Calculations on BiNd2Cs3Se6 (C2/m, monoclinic) with r2SCAN+rVV10 yield an energy separation ΔE to the next valence band of 0.05 eV.